With DFT (r2SCAN), we obtain for a (101̄0) slab of HoIrIn (space group P6̄2m) (Ho-terminated, with Ir beneath) a direction-averaged surface stress (tensile positive) of 0.5 N/m.
With DFT (r2SCAN), we obtain for a random substitutional alloy of MoCoB (space group I4/mcm) a mixing enthalpy of 120.4 meV per atom, an enthalpic interaction parameter of 0.723 eV per shared site, a net magnetic spin moment μ_spin of 0.40 μ_B/atom, a density of 8.74 g/cm^3 and a volume expansion relative to Vegard's rule of 2.2 %.
With r²SCAN+rVV10 with HSE06 band edges, we obtain for the point defect Rbᵢ in RbDyS₂ (space group R3̄m) (in the growth that favours it most) a defect formation energy at the valence band maximum (q = +1) of 0.01 eV and a defect formation energy at the valence band maximum (q = 0) of 3.14 eV.
Calculations on Ba₃SiO₅ (space group I4/mcm) with r²SCAN with HSE06 band edges (remark: only lower bounds) yield a p-type Fermi-level pinning energy relative to the valence band maximum of 0.52 eV and an E_C − E_F at the n-type dopability limit of 0.73 eV.
With hybrid DFT (HSE06), we obtain for Ca on K's site in KH (space group Fm-3m) a transition level ε(+/0) measured from the VBM of 4.36 eV and a transition level ε(+/0) measured down from the CBM of 0.14 eV.
With hybrid DFT (HSE06), we obtain for a random substitutional alloy of La₃Ta₀.₅Sb₀.₅O₇ (space group Cmcm) an E_c(k ≈ (0, 0.31, 0)) − E_VBM of 5.25 eV and an E_c(k ≈ (0.67, 0, 0)) − E_VBM of 5.31 eV.
With DFT (r2SCAN), we obtain for a (010) slab of brannerite-type MgV₂O₆ (space group C2/m) (MgV₂O₆-terminated, with MgV₂O₆ beneath, from the bulk band edges) an electron affinity (EA) of 4.5 eV.
With DFT (r2SCAN), we obtain for the neutral point defect V_{Ni} in YMg₂Ni₉ (space group R3̄m) (site 6c at 0 0 0.33, Ni-rich) a formation energy E_f of 1.0 eV.
With r²SCAN+rVV10 with HSE06 band edges, we obtain for the point defect Fe_{Mg} in MgHg₂S₃ (space group Cmc2₁) (in the growth that favours it most) (remark: further charges may be stable) a defect formation energy E^f for a mid-gap Fermi level of -0.15 eV.
Calculations on the Sn_{Ge}–V_{Ge} complex in zinc-blende SiGe (an ordered alloy) with hybrid DFT (HSE06) (remark: Sn_Ge–v_Ge(0) can rearrange into a lower defect; shallow levels aren't counted) yield a highest stable charge state of 0 e.
Calculations on a (100) slab of BaPt₂InSn (space group P2₁/m) (Sn-terminated, with Pt beneath) with DFT (r2SCAN) yield a surface formation energy of 0.8 J/m².
With DFT (r2SCAN), we obtain for a (101) slab of Sc₂Mg₂Ag (space group I4/mmm) (terminated by half a plane of Ag, with Mg beneath) a surface formation energy of 1.2 J/m².
Calculations on the point defect V_{Sr} in BaSr₄Au₂O₈ (space group I4/mmm) with r²SCAN with HSE06 band edges (remark: further charges may be stable) yield an unpaired-electron count n_unp at a net charge of -1 of 1 and an unpaired-electron count n_unp at a net charge of -2 of 0.00.
With r²SCAN+rVV10 with HSE06 band edges, we obtain for the point defect Sr_{Zn} in Sr₂ZnBiP (space group P2₁/m) (in the growth that favours it most) a defect formation energy at the valence band maximum (q = 0) of 1.77 eV.
Calculations on the point defect Zn_{Mg} in MgSeO₄ (space group Cmcm) (in equilibrium with the phases into which the crystal would decompose) with r²SCAN with HSE06 band edges yield a defect formation energy at the valence band maximum (q = 0) of 0.29 eV.
Calculations on the point defect V_{Sc} in Sc₂S₃ (space group C2/m) (site 2d at 0 0.5 0.5) with r²SCAN with HSE06 band edges yield a zero-phonon energy for electron capture at a centre of charge +1 of 0.99 eV, a lattice relaxation energy for electron capture by the +1 charge state of 0.86 eV, an average phonon energy ⟨ħω⟩ for electron trapping at a defect of charge +1 of 20 meV, a lower bound on the Huang–Rhys factor S for electron capture in charge state +1 of 43.2 and a classical nonradiative multiphonon (NMP) barrier for electron capture in charge state +1 of 0.01 eV.
With r²SCAN with HSE06 band edges, we obtain for the point defect W_{Nb} in R-Nb₂O₅ (space group C2/m) (remark: further charges may be stable) an unpaired-electron count n_unp at a net charge of +1 of 0.00 and an unpaired-electron count n_unp at a net charge of 0 of 1.
Calculations on the point defect V_{S} in orthorhombic GeS with r²SCAN+rVV10 with HSE06 band edges (remark: further charges may be stable) yield a PL band width W(300 K) for hole capture by the -1 state of 0.37 eV.
Calculations on Zr2ON2 (space group P1) with DFT (r2SCAN) yield a volume per atom of 13 Å^3/atom.
With DFT (r2SCAN), we obtain for a (010) slab of Nb₃AlC (space group Cmcm) (Al-terminated, with 2 Nb beneath) a surface relaxation Δz of the outer Al atoms (relative to the slab center, outward positive) of 0.03 Å.
Calculations on a (010) slab of Sr₂BiGeS₅ (space group Cmc2₁) (S-terminated, with S beneath) with r²SCAN+rVV10 yield a workfunction of 4.3 eV.
With hybrid DFT (HSE06), we obtain for the point defect Mg_{Zr} in MgZrN₂ (space group I4₁/amd) (remark: further charges may be stable) a transition level ε(0/-) measured from the VBM of 0.00 eV, a transition level ε(0/-) measured down from the CBM of 1.60 eV, a transition level ε(-/2-) measured from the VBM of 0.01 eV and a transition level ε(-/2-) measured down from the CBM of 1.58 eV.
Calculations on the point defect Co_{Cu} in Cu₂CdGeTe₃S (space group Cm) (in the growth that favours it most) with r²SCAN+rVV10 with HSE06 band edges (remark: further charges may be stable) yield a defect formation energy E^f for a mid-gap Fermi level of 0.77 eV.
Calculations on interstitial Cu in alpha-BeI2 (space group Ibam) with r²SCAN+rVV10 with HSE06 band edges yield a transition level ε(+/-) measured from the VBM of 3.04 eV and a transition level ε(+/-) measured down from the CBM of 1.74 eV.
With DFT (r2SCAN), we obtain for a random substitutional alloy of CuAlₓGa₁₋ₓS₂ (x = 0.875) (space group I4̄2d) a ⟨d_NN(Al–S)⟩ of 2.26 Å and a ⟨d_NN(Ga–S)⟩ of 2.29 Å.
With DFT (r2SCAN), we obtain for a (010) slab of LaP₇ (space group P2₁/c) (P-terminated, with P, P and La beneath) a computed surface gap of 0.80 eV.
With r²SCAN+rVV10 with HSE06 band edges, we obtain for the point defect O_{As} in SrMg₂As₂ (space group P3̄m1) a transition level ε(+/0) measured from the VBM of 1.49 eV and a transition level ε(+/0) measured down from the CBM of 0.46 eV.
With DFT (r2SCAN), we obtain for a (112̄0) slab of CaIn₂SnO₆ (space group R3) (O-terminated, with O and O beneath, from the bulk band edges) an electron affinity (EA) of 5.0 eV.
With hybrid DFT (HSE06), we obtain for C₅H₈CuO₅ (space group P2₁/c) a computed electronic band gap of a single layer of 4.28 eV.
Calculations on the point defect Feᵢ in α-Al₂O₃ (space group R3̄c) (in the growth that favours it most) with r²SCAN with HSE06 band edges (remark: further charges may be stable) yield a defect formation energy E^f for a mid-gap Fermi level of 5.58 eV.
Calculations on the point defect Hᵢ in Ca₆Bi₂AsP (space group P2₁/c) with hybrid DFT (HSE06) yield a transition level ε(+/-) measured from the VBM of 0.54 eV and a transition level ε(+/-) measured down from the CBM of 0.83 eV.
With DFT (r2SCAN), we obtain for the (001) surface of LaMg4Rh (space group Pmma) (ending in La over 2 Mg) a surface formation energy of 1.2 J/m².